{"compound": "orthorhombic In8Hf5Y", "space_group": "Cmmm", "system": "short dopant–dopant distance", "method": "MS-PBEl", "density of states N(E) averaged over approximately EF ± 0.4 eV [states/eV per atom]": 0.640}
{"compound": "Ti4MnSe8", "space_group": "I-4m2", "method": "DFT (r2SCAN)", "density of states N(E) averaged over approximately EF ± 0.4 eV [states/eV per atom]": 0.501, "degree of spin polarisation around EF [%]": 76.41, "max. atomic spin moment ms [μB]": 4.299}
{"compound": "Sc4CSe3", "space_group": "Cmmm", "method": "DFT (r2SCAN)", "density of states N(E) averaged over approximately EF ± 0.4 eV [states/eV per atom]": 0.349, "isotropic shear modulus μ (Hill approximation) [GPa]": 67.82, "Hill Young's modulus EH [GPa]": 165.7, "polycrystalline Poisson's ratio ν (Hill average)": 0.222, "polycrystalline P-wave velocity [km/s]": 6.273, "polycrystalline shear wave velocity [km/s]": 3.750}
{"compound": "triclinic TaHfTiSe6", "space_group": "P1", "method": "r2SCAN+D3(BJ)-ATM", "density of states N(E) averaged over approximately EF ± 0.4 eV [states/eV per atom]": 0.387}
{"compound": "Si8CGe7", "space_group": "Pm", "system": "Al substituting for Si (site 3 of 8), 1 in 16", "method": "GFN1-xTB (tight binding)", "density of states N(E) averaged over approximately EF ± 0.4 eV [states/eV per atom]": 0.225}
{"compound": "rhombohedral Pb2IrLiO6", "space_group": "R3", "system": "Bi on the Pb site (site 2 of 2), on 1 of 8 sublattice sites", "method": "HSE12s", "remark": "doubtful: the cell isn't fully relaxed", "density of states N(E) averaged over approximately EF ± 0.4 eV [states/eV per atom]": 0.125}
{"compound": "cubic PdBaSi", "space_group": "P2_13", "method": "rev-vdW-DF2", "density of states N(E) averaged over approximately EF ± 0.4 eV [states/eV per atom]": 0.350}
{"compound": "tetragonal GaCu3La2Ge4", "space_group": "P-4m2", "system": "neutral antisite Ga on the Ge sublattice (site 2 of 3), supercell of 30 atoms", "method": "DFT (r2SCAN)", "density of states N(E) averaged over approximately EF ± 0.4 eV [states/eV per atom]": 0.262}
{"compound": "tetragonal Pt9TaY2", "space_group": "P4/mmm", "system": "neutral antisite Ta on the Pt sublattice (site 4 of 4), supercell of 24 atoms", "method": "HSEsol", "density of states N(E) averaged over approximately EF ± 0.4 eV [states/eV per atom]": 0.301}
{"compound": "A15 V3Ge", "space_group": "Pm-3n", "method": "vdW-DF3-opt1", "density of states N(E) averaged over approximately EF ± 0.4 eV [states/eV per atom]": 1.281}
{"compound": "cubic PdIrHfSc", "space_group": "F-43m", "system": "neutral antisite Hf on the Ir sublattice, supercell of 32 atoms", "method": "DFT-PBEsol", "density of states N(E) averaged over approximately EF ± 0.4 eV [states/eV per atom]": 0.761}
{"compound": "hexagonal Sn2Ti3Zr3Si", "space_group": "P-62m", "method": "DFT (r2SCAN)", "density of states N(E) averaged over approximately EF ± 0.4 eV [states/eV per atom]": 0.559}
{"compound": "HfGa2-type Al2Ti", "method": "optB88-vdW", "density of states N(E) averaged over approximately EF ± 0.4 eV [states/eV per atom]": 0.454}
{"compound": "orthorhombic Cu2AgCd3Mg2", "space_group": "C222", "method": "hybrid DFT (HSE06)", "density of states N(E) averaged over approximately EF ± 0.4 eV [states/eV per atom]": 0.234}
{"compound": "A15 AlMo3", "system": "In on the Al site, x_In = 25%", "method": "DFT (r2SCAN)", "density of states N(E) averaged over approximately EF ± 0.4 eV [states/eV per atom]": 0.448}
{"compound": "hexagonal Bi3Ca5", "space_group": "P6_3/mcm", "method": "DFT-PBEsol", "density of states N(E) averaged over approximately EF ± 0.4 eV [states/eV per atom]": 0.324}